First-principles data

crystal & symmetry & method & energy of mixing from CsAuBr3 and CsAuI3 in the I4/mmm structure [meV/atom] \\
\hline
ordered CsAuI$_{2.5}$Br$_{0.5}$ & Fmm2 & PET-MAD-S 1.6 (machine-learned potential) & -1.374 \\